Relaxed structures from a DFT study of these cases:
- an O vacancy with added H near the interface of SiO2 on the polar faces of 4H-SiC
- an O vacancy near the interface of SiO2 on the polar faces of 4H-SiC

They can include metastable forms and reference structures, such as a clean host or a free molecule. Learned potentials proposed many of the starting structures, and made any amorphous part.

A periodic cell (C91H9O62Si120, charge -1), relaxed in r2SCAN:
282
Lattice="11.0972 0 0 -0.4268 11.089 0 -0.8096 0.6209 25.9901" pbc="T T T"
C 4.05 4.649 0.496
C 4.923 1.649 0.648
C 3.16 7.639 0.618
C 7.952 1.056 0.734
C 0.964 5.315 0.722
C 6.148 6.878 0.695
C 8.265 9.045 0.693
C 10.841 0.128 0.758
C 1.877 2.397 0.755
C 10.004 3.066 0.782
C 7.024 3.905 0.772
C 9.178 6.083 0.801
C 0.174 8.305 0.796
C 5.294 9.832 0.777
C 2.309 10.576 0.752
Si 3.617 2.914 1.228
Si 2.746 5.868 1.163
Si 6.586 2.19 1.344
Si 5.727 5.145 1.285
Si 7.845 7.338 1.34
Si 4.867 8.101 1.324
Si 1.887 8.834 1.334
Si 7.024 10.337 1.264
Si 1.45 0.676 1.373
Si 0.596 3.594 1.379
Si 8.73 4.334 1.381
Si -0.233 6.601 1.427
Si 9.972 9.516 1.368
Si 4.024 11.059 1.358
Si 9.625 1.381 1.491
C 2.742 5.86 3.122
C 6.585 2.169 3.233
C 3.61 2.916 3.159
C 5.719 5.129 3.189
C 7.867 7.336 3.226
C 4.868 8.089 3.211
C 1.896 8.822 3.226
C 7.024 10.329 3.187
C 4.025 11.053 3.238
C 1.459 0.686 3.255
C 9.593 1.405 3.327
C 0.61 3.626 3.259
C 8.726 4.375 3.256
C -0.23 6.589 3.282
C 9.99 9.538 3.253
Si 5.3 3.405 3.84
Si 2.332 4.144 3.819
Si 7.429 5.613 3.85
Si 4.439 6.359 3.82
Si 1.488 7.09 3.848
Si 6.582 8.588 3.832
Si 6.162 0.447 3.859
Si 3.175 1.196 3.854
Si 0.201 1.913 3.919
Si 8.289 2.651 3.887
Si 10.436 4.862 3.888
Si 9.573 7.822 3.884
Si 3.597 9.324 3.862
Si 0.609 10.044 3.876
Si 8.717 10.768 3.896
C 5.303 3.401 5.742
C 2.333 4.146 5.732
C 7.432 5.616 5.743
C 4.444 6.363 5.726
C 1.484 7.094 5.745
C 6.58 8.585 5.733
C 6.16 0.437 5.752
C 3.174 1.193 5.758
C 0.191 1.917 5.793
C 8.287 2.652 5.768
C 10.433 4.87 5.767
C 9.575 7.827 5.767
C 3.598 9.324 5.757
C 0.612 10.05 5.772
C 8.714 10.775 5.777
Si 1.472 0.689 6.406
Si 9.569 1.416 6.39
Si 6.576 2.158 6.381
Si 3.603 2.913 6.389
Si 0.63 3.649 6.384
Si 8.718 4.382 6.375
Si 5.72 5.132 6.363
Si 2.753 5.865 6.384
Si -0.226 6.599 6.374
Si 7.855 7.348 6.365
Si 4.875 8.088 6.374
Si 1.898 8.819 6.392
Si 10 9.552 6.402
Si 7.005 10.298 6.399
Si 4.027 11.047 6.393
C 5.717 5.136 8.245
C -0.223 6.606 8.249
C 7.852 7.357 8.241
C 1.469 0.695 8.294
C 9.566 1.416 8.261
C 6.571 2.151 8.263
C 3.604 2.91 8.287
C 0.634 3.653 8.261
C 8.721 4.382 8.251
C 2.749 5.866 8.281
C 4.877 8.089 8.268
C 1.897 8.821 8.281
C 10 9.56 8.285
C 7.004 10.304 8.29
C 4.025 11.045 8.289
Si 6.982 3.882 8.847
Si 9.152 6.139 8.836
Si 7.863 0.942 8.928
Si 4.873 1.676 8.95
Si 1.9 2.426 8.933
Si 10.029 3.131 8.861
Si 4.024 4.634 8.926
Si 1.043 5.371 8.92
Si 6.154 6.856 8.897
Si 3.179 7.591 8.925
Si 0.187 8.326 8.91
Si 8.285 9.072 8.915
Si 5.298 9.81 8.934
Si 2.322 10.548 8.925
Si -0.675 11.291 8.918
C 10.04 3.122 10.72
C 6.974 3.874 10.695
C 9.151 6.146 10.683
C 7.866 0.949 10.835
C 1.897 2.437 10.836
C 4.027 4.637 10.83
C 1.042 5.37 10.828
C 6.155 6.857 10.79
C 3.182 7.595 10.828
C 0.181 8.322 10.797
C 8.282 9.075 10.809
C 5.298 9.813 10.836
C 2.316 10.552 10.81
C -0.68 11.302 10.806
C 4.869 1.677 10.875
Si 8.72 4.381 11.119
Si 1.461 0.703 11.424
Si 5.761 5.12 11.403
Si -0.269 6.588 11.414
Si 7.87 7.327 11.405
Si 1.884 8.827 11.433
Si 10.001 9.571 11.413
Si 9.574 1.452 11.472
Si 6.593 2.189 11.474
Si 3.591 2.929 11.515
Si 0.593 3.649 11.474
Si 2.755 5.872 11.472
Si 4.892 8.088 11.48
Si 7.005 10.31 11.47
Si 4.01 11.026 11.504
C 8.727 4.365 12.842
C 1.464 0.709 13.276
C 5.805 5.11 13.277
C -0.297 6.562 13.312
C 7.888 7.3 13.297
C 1.864 8.824 13.301
C 10.005 9.589 13.277
C 9.569 1.48 13.444
C 6.605 2.205 13.397
C 0.555 3.654 13.425
C 2.775 5.889 13.376
C 4.91 8.085 13.414
C 7.002 10.314 13.357
C 4.002 11.01 13.419
C 3.573 2.952 13.468
Si 7.624 5.467 13.816
Si 8.336 2.905 13.905
Si 10.182 4.821 13.872
Si 4.551 6.33 13.946
Si 1.41 7.103 13.918
Si 9.583 7.846 13.866
Si 0.609 10.076 13.9
Si 6.145 0.464 14.044
Si 3.15 1.181 13.982
Si 0.21 1.9 14.011
Si 5.339 3.442 13.981
Si 6.651 8.56 13.988
Si 3.544 9.243 14.05
Si 8.713 10.804 13.957
Si 2.24 4.225 14.064
C 8.705 4.436 15.167
H 1.246 7.172 15.364
O 9.523 7.975 15.491
O 0.676 10.249 15.541
O 6.015 0.505 15.631
O 2.924 1.108 15.612
O 5.499 3.664 15.603
O 4.818 6.201 15.567
O 6.98 8.587 15.615
O 3.303 8.925 15.644
O 8.741 10.538 15.582
O 0.397 1.682 15.666
O 1.996 4.509 15.677
Si 1.512 0.584 16.247
Si 8.473 9.037 16.165
H 8.683 4.472 16.253
Si 5.205 4.95 16.547
H 10.209 1.676 17.04
Si 2.41 5.161 17.121
O 2.455 6.775 17.106
Si 3.101 8.279 17.137
Si 5.831 0.676 17.298
H 4.081 10.966 17.319
O 7.176 1.769 17.384
O 3.894 4.609 17.418
O 6.293 5.303 17.676
O 8.773 8.936 17.72
O 1.62 0.433 17.84
O 4.571 8.207 17.781
O 9.812 1.431 17.884
O 6.221 10.423 17.988
O 2.064 9.103 18.071
Si 8.411 2.095 18.334
O 1.528 4.576 18.342
O 8.657 3.725 18.455
O 8.969 6.438 18.652
Si 5.619 9.083 18.657
Si 4.703 2.188 18.922
Si 8.398 7.937 18.934
Si 1.483 10.338 18.944
O 6.792 8.024 19.062
O 3.09 2.575 19.188
Si 5.913 5.042 19.286
Si 8.716 5.019 19.423
O 5.5 3.508 19.474
Si 1.979 3.64 19.617
O 0.062 10.026 19.649
O 8.105 1.466 19.802
H 4.889 5.972 19.755
O 4.84 9.485 20.016
O 5.027 1.117 20.141
O 7.281 5.233 20.145
O 0.625 2.917 20.17
O 2.504 10.669 20.172
O 9.091 8.51 20.269
O 9.86 4.781 20.54
Si 4.081 10.772 20.609
Si 10.086 9.665 20.795
O 2.482 4.615 20.861
Si -0.455 3.535 21.22
Si 8.668 1.152 21.258
O 9.202 10.928 21.29
O 9.599 2.413 21.705
O 1.071 6.682 21.728
Si 1.671 5.22 22.128
O -0.218 9.02 22.065
O 4.512 10.739 22.186
O 7.376 0.963 22.251
O 0.429 4.193 22.442
Si 0.214 7.625 22.725
Si 5.621 11.547 23.047
O 9.984 6.786 23.185
O 2.527 5.497 23.488
O 5.23 1.575 23.86
O 1.154 7.907 24.028
O 8.819 4.479 24.104
O 4.124 3.712 24.236
O 9.766 2.056 24.321
O 5.07 6.006 24.308
O 3.936 8.206 24.266
O 6.682 8.248 24.285
O 2.373 10.128 24.33
O 8.698 10.397 24.334
O 6.138 10.645 24.285
O -0.009 11.256 24.332
O 2.618 1.6 24.369
Si 9.597 5.888 24.459
Si 3.669 5.187 24.591
Si 4.076 2.215 24.751
Si 5.316 7.528 24.814
Si 2.435 8.571 24.752
Si 7.303 9.688 24.824
Si 1.492 11.335 24.896
Si 9.623 11.646 24.88
Si 8.791 3.139 25.042
O 7.444 2.152 25.328
O -0.093 5.666 25.284
O 8.568 6.79 25.346
H 0.985 3.031 25.65
H 6.243 4.511 25.667
H -0.655 8.879 25.69
H 4.455 10.467 25.674

A periodic cell (C91H9O62Si120, charge -1), relaxed in r2SCAN:
282
Lattice="11.0972 0 0 -0.4268 11.089 0 -0.8096 0.6209 25.9901" pbc="T T T"
C 4.056 4.638 0.501
C 4.922 1.64 0.642
C 3.168 7.629 0.62
C 7.955 1.044 0.725
C 1.878 2.386 0.748
C 0.967 5.305 0.72
C 6.151 6.866 0.692
C 8.261 9.037 0.675
C 2.311 10.562 0.745
C 10.844 0.114 0.757
C 10.006 3.059 0.78
C 7.028 3.894 0.766
C 9.176 6.071 0.807
C 0.175 8.292 0.788
C 5.298 9.822 0.768
Si 3.616 2.903 1.232
Si 2.749 5.857 1.167
Si 6.59 2.179 1.339
Si 5.733 5.134 1.29
Si 7.846 7.328 1.339
Si 4.873 8.09 1.327
Si 1.889 8.821 1.334
Si 7.026 10.326 1.266
Si 1.454 0.664 1.371
Si 0.6 3.583 1.379
Si 8.73 4.323 1.387
Si -0.232 6.589 1.428
Si 9.973 9.502 1.364
Si 4.027 11.045 1.353
Si 9.626 1.369 1.489
C 2.744 5.848 3.117
C 1.463 0.673 3.247
C 6.588 2.156 3.222
C 3.612 2.904 3.152
C 5.722 5.117 3.184
C 7.87 7.325 3.22
C 4.872 8.077 3.206
C 1.899 8.809 3.219
C 9.992 9.524 3.243
C 7.028 10.316 3.179
C 4.029 11.039 3.228
C 9.596 1.393 3.319
C 0.613 3.614 3.253
C 8.729 4.361 3.254
C -0.227 6.576 3.277
Si 3.18 1.183 3.849
Si 5.302 3.393 3.835
Si 2.334 4.131 3.819
Si 7.432 5.599 3.848
Si 4.442 6.346 3.819
Si 1.49 7.077 3.847
Si 6.585 8.575 3.831
Si 6.164 0.434 3.853
Si 0.205 1.9 3.915
Si 8.292 2.637 3.885
Si 10.439 4.848 3.888
Si 9.576 7.808 3.881
Si 3.6 9.312 3.86
Si 0.612 10.03 3.871
Si 8.72 10.755 3.891
C 6.164 0.423 5.74
C 3.182 1.18 5.744
C 5.304 3.39 5.728
C 2.335 4.131 5.726
C 7.435 5.6 5.733
C 4.446 6.349 5.72
C 1.487 7.08 5.739
C 6.584 8.57 5.724
C 3.602 9.31 5.75
C 0.196 1.903 5.783
C 8.29 2.637 5.758
C 10.436 4.854 5.762
C 9.579 7.812 5.758
C 0.617 10.036 5.76
C 8.719 10.76 5.765
Si 1.481 0.676 6.394
Si 9.573 1.401 6.385
Si 6.576 2.148 6.369
Si 3.606 2.9 6.384
Si 0.632 3.634 6.384
Si 8.72 4.365 6.373
Si 5.723 5.117 6.359
Si 2.755 5.85 6.383
Si -0.223 6.584 6.372
Si 7.858 7.33 6.358
Si 4.879 8.073 6.371
Si 1.901 8.806 6.389
Si 10.006 9.537 6.395
Si 7.009 10.284 6.392
Si 4.032 11.033 6.388
C 9.57 1.398 8.247
C 6.568 2.143 8.238
C 8.723 4.363 8.243
C 5.719 5.12 8.239
C -0.22 6.589 8.242
C 7.856 7.335 8.224
C 1.484 0.681 8.27
C 3.606 2.896 8.28
C 0.636 3.635 8.257
C 2.75 5.85 8.277
C 4.88 8.071 8.26
C 1.902 8.807 8.273
C 10.009 9.543 8.268
C 7.008 10.287 8.273
C 4.031 11.031 8.28
Si 6.986 3.866 8.841
Si 9.156 6.118 8.831
Si 7.857 0.933 8.905
Si 4.878 1.662 8.94
Si 1.902 2.409 8.927
Si 10.029 3.109 8.869
Si 4.026 4.618 8.921
Si 1.041 5.353 8.919
Si 6.16 6.84 8.889
Si 3.181 7.575 8.92
Si 0.192 8.309 8.911
Si 8.293 9.051 8.896
Si 5.305 9.793 8.93
Si 2.328 10.534 8.919
Si -0.657 11.277 8.896
C 10.032 3.076 10.717
C 6.976 3.862 10.693
C 9.156 6.119 10.677
C 7.825 0.954 10.779
C 1.9 2.421 10.834
C 4.03 4.62 10.828
C 1.037 5.348 10.829
C 6.161 6.838 10.785
C 3.184 7.575 10.822
C 0.184 8.308 10.789
C 8.294 9.03 10.767
C 5.316 9.792 10.82
C 2.331 10.534 10.809
C -0.626 11.288 10.755
C 4.867 1.663 10.87
Si 8.736 4.344 11.114
Si 1.47 0.685 11.414
Si 6.595 2.174 11.448
Si 5.765 5.104 11.397
Si -0.269 6.583 11.405
Si 7.882 7.309 11.383
Si 1.883 8.81 11.421
Si 9.977 9.604 11.406
Si 9.547 1.313 11.489
Si 3.59 2.911 11.504
Si 0.573 3.616 11.462
Si 2.75 5.852 11.459
Si 4.899 8.076 11.458
Si 7.084 10.307 11.453
Si 4.032 11 11.481
C 8.728 4.363 12.841
C 1.466 0.692 13.284
C 5.807 5.088 13.282
C -0.301 6.555 13.321
C 7.9 7.29 13.285
C 1.882 8.807 13.302
C 10.066 9.539 13.28
Si 8.721 10.829 13.316
C 6.613 2.178 13.399
C 0.558 3.643 13.424
C 2.769 5.866 13.37
C 4.904 8.047 13.402
C 6.957 10.24 13.352
C 4.016 10.99 13.42
C 9.581 1.543 13.483
C 3.576 2.931 13.472
Si 7.63 5.465 13.809
Si 8.353 2.909 13.904
Si 10.185 4.813 13.866
Si 4.538 6.3 13.929
Si 1.409 7.089 13.904
Si 9.587 7.858 13.859
Si 0.62 10.052 13.902
Si 6.174 0.411 13.97
Si 3.159 1.156 13.971
Si 0.208 1.897 14.02
Si 5.344 3.416 13.975
Si 2.235 4.203 14.045
Si 6.638 8.508 13.964
Si 3.558 9.218 14.034
C 8.695 4.457 15.17
H 1.256 7.164 15.353
O 9.511 8.112 15.482
O 2.973 1.034 15.615
O 5.494 3.633 15.615
O 4.763 6.162 15.57
O 6.922 8.428 15.616
O 0.664 10.224 15.555
O 5.73 11.441 15.609
O 0.442 1.675 15.69
O 1.992 4.474 15.676
O 3.339 8.932 15.661
Si 1.541 0.553 16.23
Si 8.357 8.94 16.242
O 8.205 10.576 16.162
H 8.673 4.509 16.257
Si 5.171 4.92 16.538
Si 6.819 11.229 16.769
Si 2.38 5.129 17.109
O 2.417 6.744 17.111
Si 3.09 8.225 17.109
H 10.49 1.783 17.157
O 7.563 1.615 17.349
O 3.865 4.583 17.443
H 4.579 2.022 17.51
O 6.252 5.267 17.693
O 4.555 8.108 17.785
O 8.737 8.717 17.775
O 1.239 11.496 17.835
O 6.233 10.213 17.89
O 10.127 1.573 18.032
O 2.113 9.092 18.071
O 1.485 4.574 18.344
Si 8.67 2.1 18.431
O 8.667 3.714 18.584
Si 5.611 8.934 18.67
O 8.966 6.359 18.82
Si 4.479 2.288 18.937
Si 1.467 10.302 18.931
Si 8.375 7.842 19.052
O 6.759 7.904 19.171
Si 5.835 5.025 19.286
O 2.941 2.579 19.376
O 5.422 3.478 19.47
Si 8.647 4.978 19.592
O 0.043 9.975 19.629
O 5.027 0.986 19.724
Si 1.855 3.713 19.68
H 4.798 5.94 19.749
O 8.226 1.394 19.813
O 4.844 9.459 19.981
O 0.499 3.021 20.229
O 7.166 5.174 20.205
O 2.484 10.647 20.164
O 9.052 8.512 20.347
Si 4.076 10.774 20.494
O 9.711 4.788 20.781
Si -0.998 9.644 20.823
O 2.421 4.667 20.894
Si 8.707 1.123 21.317
O 9.25 10.916 21.345
Si -0.512 3.566 21.374
O 9.589 2.39 21.803
O 1.034 6.686 21.761
O 4.505 10.906 22.05
O -0.187 9.027 22.082
O 7.371 0.976 22.233
Si 1.651 5.249 22.197
O 0.43 4.205 22.551
Si 0.199 7.634 22.769
Si 5.613 11.573 23.029
O 9.958 6.81 23.207
O 2.537 5.539 23.517
O 5.234 1.58 23.873
O 8.834 4.461 24.089
O 1.147 7.906 24.058
O 4.084 3.702 24.214
O 6.105 10.593 24.205
O 9.797 2.055 24.34
O 5.082 5.986 24.311
O 3.941 8.185 24.258
O 6.686 8.229 24.277
O 2.386 10.114 24.32
O 8.672 10.417 24.318
O -0.011 11.225 24.329
O 2.617 1.578 24.355
Si 9.587 5.879 24.469
Si 3.677 5.181 24.614
Si 4.062 2.21 24.757
Si 5.322 7.51 24.818
Si 2.446 8.561 24.765
Si 7.289 9.681 24.808
Si 1.493 11.314 24.894
Si 9.628 11.636 24.889
Si 8.803 3.13 25.048
O 7.461 2.13 25.313
O -0.095 5.665 25.278
O 8.543 6.759 25.349
H 0.987 3.02 25.644
H 6.253 4.505 25.662
H -0.652 8.863 25.683
H 4.46 10.453 25.665

A periodic cell (C91H9O62Si120, charge +3), relaxed in r2SCAN:
282
Lattice="11.0972 0 0 -0.4268 11.089 0 -0.8096 0.6209 25.9901" pbc="T T T"
C 4.046 4.632 0.515
C 3.16 7.625 0.631
C 8.235 9.044 0.635
C 10.83 0.115 0.742
C 7.945 1.037 0.72
C 4.901 1.643 0.653
C 0.956 5.303 0.721
C 6.137 6.857 0.694
C 2.299 10.552 0.743
C 1.869 2.38 0.754
C 9.998 3.056 0.772
C 7.018 3.887 0.768
C 9.16 6.068 0.814
C 0.16 8.286 0.788
C 5.291 9.818 0.761
Si 3.601 2.899 1.246
Si 2.738 5.852 1.171
Si 6.581 2.173 1.333
Si 5.726 5.125 1.297
Si 7.833 7.329 1.326
Si 4.865 8.085 1.329
Si 1.874 8.813 1.337
Si 9.954 9.499 1.343
Si 7.015 10.322 1.265
Si 4.014 11.037 1.35
Si 1.442 0.657 1.366
Si 0.591 3.578 1.377
Si 8.72 4.317 1.389
Si -0.244 6.584 1.429
Si 9.615 1.365 1.483
C 2.738 5.834 3.125
C 1.455 0.657 3.249
C 6.583 2.139 3.224
C 3.606 2.889 3.167
C 5.718 5.101 3.194
C 7.863 7.316 3.217
C 4.867 8.064 3.212
C 1.89 8.794 3.225
C 9.98 9.511 3.235
C 7.021 10.301 3.183
C 4.021 11.024 3.231
C 9.59 1.379 3.32
C 0.607 3.6 3.257
C 8.724 4.345 3.26
C -0.235 6.562 3.283
Si 6.158 0.417 3.848
Si 3.171 1.165 3.847
Si 5.3 3.374 3.835
Si 2.328 4.116 3.818
Si 7.429 5.587 3.842
Si 4.437 6.33 3.816
Si 1.484 7.061 3.844
Si 6.58 8.56 3.827
Si 0.199 1.884 3.909
Si 8.287 2.621 3.881
Si 10.434 4.833 3.885
Si 9.568 7.795 3.873
Si 3.593 9.294 3.856
Si 0.603 10.014 3.864
Si 8.714 10.74 3.884
C 6.162 0.398 5.749
C 5.307 3.361 5.742
C 2.336 4.107 5.736
C 7.436 5.579 5.742
C 4.447 6.324 5.727
C 1.486 7.055 5.747
C 6.582 8.546 5.734
C 3.176 1.153 5.758
C 0.195 1.879 5.791
C 8.29 2.613 5.768
C 10.437 4.832 5.771
C 9.577 7.79 5.765
C 3.599 9.284 5.758
C 0.613 10.011 5.768
C 8.717 10.737 5.773
Si 1.475 0.648 6.393
Si 9.574 1.376 6.374
Si 6.579 2.118 6.367
Si 3.606 2.873 6.376
Si 0.634 3.61 6.374
Si 8.722 4.342 6.363
Si 5.724 5.092 6.35
Si 2.756 5.825 6.375
Si -0.223 6.561 6.364
Si 7.859 7.308 6.353
Si 4.877 8.046 6.361
Si 1.899 8.779 6.381
Si 10.004 9.513 6.386
Si 7.008 10.257 6.381
Si 4.029 11.005 6.379
C 5.725 5.086 8.247
C 7.86 7.305 8.242
C 1.478 0.645 8.298
C 9.577 1.367 8.26
C 6.58 2.102 8.262
C 3.612 2.86 8.29
C 0.643 3.604 8.265
C 8.73 4.333 8.255
C 2.758 5.816 8.288
C -0.214 6.56 8.255
C 4.883 8.035 8.272
C 1.903 8.772 8.289
C 10.01 9.512 8.285
C 7.011 10.252 8.288
C 4.031 10.992 8.291
Si 10.039 3.082 8.844
Si 6.992 3.834 8.831
Si 9.164 6.088 8.822
Si 7.873 0.89 8.897
Si 4.881 1.623 8.925
Si 1.909 2.375 8.918
Si 4.034 4.582 8.912
Si 1.052 5.321 8.905
Si 6.162 6.802 8.882
Si 3.185 7.538 8.913
Si 0.195 8.278 8.901
Si 8.297 9.017 8.887
Si 5.304 9.753 8.911
Si 2.329 10.495 8.914
Si -0.663 11.241 8.898
C 10.057 3.066 10.724
C 6.99 3.82 10.696
C 9.17 6.087 10.685
C 7.881 0.883 10.824
C 1.913 2.378 10.846
C 4.043 4.576 10.84
C 1.055 5.312 10.835
C 6.169 6.791 10.801
C 3.191 7.531 10.841
C 0.191 8.271 10.82
C 8.301 9.007 10.796
C 5.307 9.739 10.839
C 2.327 10.489 10.824
C -0.663 11.246 10.812
C 4.884 1.611 10.873
Si 8.738 4.325 11.102
Si 1.478 0.645 11.415
Si 9.588 1.395 11.424
Si 6.611 2.131 11.421
Si 5.775 5.054 11.397
Si -0.25 6.53 11.401
Si 7.889 7.261 11.375
Si 1.899 8.762 11.432
Si 10.006 9.521 11.391
Si 7.023 10.232 11.403
Si 3.612 2.864 11.489
Si 0.612 3.592 11.457
Si 2.766 5.806 11.458
Si 4.9 8.01 11.464
Si 4.024 10.958 11.473
C 8.753 4.309 12.835
C 1.485 0.642 13.293
C 5.826 5.029 13.315
C -0.271 6.503 13.329
C 7.915 7.227 13.293
C 1.88 8.749 13.333
C 10 9.545 13.315
C 7.023 10.211 13.315
C 6.637 2.13 13.36
C 2.784 5.807 13.39
C 4.031 10.928 13.434
C 9.582 1.424 13.462
C 3.608 2.872 13.483
C 0.579 3.595 13.453
C 4.92 7.98 13.453
Si 7.649 5.4 13.808
Si 9.604 7.78 13.83
Si 6.186 0.383 13.892
Si 8.359 2.855 13.877
Si 10.204 4.762 13.87
Si 1.433 7.022 13.936
Si 6.664 8.449 13.947
Si 0.626 10.009 13.895
Si 8.696 10.767 13.856
Si 3.181 1.105 13.971
Si 0.232 1.845 14.007
Si 5.377 3.342 13.958
Si 2.282 4.135 14.044
Si 4.542 6.215 13.957
Si 3.566 9.155 14.055
C 8.721 4.373 15.165
H 1.317 7.05 15.408
O 6.281 0.387 15.539
O 9.589 7.976 15.474
O 0.649 10.172 15.55
O 2.986 0.996 15.623
O 5.607 3.474 15.641
O 4.703 5.947 15.636
O 6.994 8.44 15.617
O 0.423 1.631 15.685
O 2.165 4.374 15.725
O 3.355 8.827 15.686
O 8.405 10.567 15.75
Si 1.536 0.51 16.187
Si 8.469 8.864 16.174
H 8.704 4.409 16.252
Si 5.28 4.752 16.538
Si 7.038 11.311 16.576
O 7.842 1.661 17.184
Si 2.464 5.008 17.154
Si 3.169 8.189 17.164
H -0.432 1.825 17.322
O 2.763 6.582 17.284
O 3.984 4.065 17.563
O 6.218 5.28 17.731
O 8.875 8.914 17.707
O 6.572 10.28 17.706
O 4.632 8.326 17.847
O 1.22 11.467 17.784
O 2.085 8.994 18.07
O 10.258 1.648 18.186
Si 8.779 2.197 18.425
O 1.515 4.534 18.354
O 8.707 3.814 18.556
Si 5.817 9.12 18.559
O 9.072 6.49 18.678
Si 4.314 2.989 18.947
Si 1.512 10.295 18.865
Si 8.525 7.984 18.979
O 5.076 1.421 19.127
O 6.891 8.023 19.056
H 6.059 1.512 19.181
Si 5.945 5.357 19.37
O 2.883 2.654 19.489
Si 8.779 5.132 19.514
O 8.1 1.515 19.744
O 5.374 3.845 19.73
H 4.929 6.329 19.744
O 0.201 10.037 19.744
Si 1.744 3.797 19.794
O 5.218 9.953 19.809
O 2.69 10.84 19.872
O 7.32 5.404 20.175
O 0.444 3.049 20.307
O 9.141 8.638 20.287
Si 4.198 11.075 20.276
O 9.842 4.964 20.689
O 2.358 4.784 20.915
Si -0.945 9.765 20.867
O 9.275 11.086 21.216
Si 8.684 1.252 21.273
Si -0.551 3.704 21.428
O 9.459 2.584 21.727
O 0.998 6.799 21.788
O 4.54 11.471 21.76
O 7.387 1.124 22.208
O -0.263 9.124 22.168
Si 1.614 5.378 22.262
O 0.4 4.31 22.589
Si 0.14 7.71 22.832
Si 6.056 0.641 23.003
O 9.917 6.841 23.217
O 2.532 5.627 23.543
O 5.238 1.61 23.948
O 6.061 10.537 23.969
O 8.844 4.457 24.065
O 1.098 7.948 24.104
O 3.985 3.702 24.181
O 2.6 1.56 24.344
O 9.797 2.057 24.289
O 5.076 5.965 24.316
O 3.918 8.16 24.254
O 6.657 8.223 24.268
O 2.392 10.113 24.309
O 8.619 10.456 24.272
O -0.029 11.203 24.322
Si 9.564 5.886 24.481
Si 3.661 5.188 24.639
Si 7.238 9.698 24.748
Si 4.012 2.229 24.783
Si 5.305 7.494 24.824
Si 2.438 8.564 24.784
Si 1.476 11.298 24.894
Si 9.611 11.64 24.873
Si 8.811 3.125 25.036
O 7.484 2.095 25.303
O -0.111 5.681 25.275
O 8.501 6.738 25.354
H 0.986 3.016 25.648
H 6.25 4.504 25.664
H -0.659 8.851 25.683
H 4.451 10.448 25.656
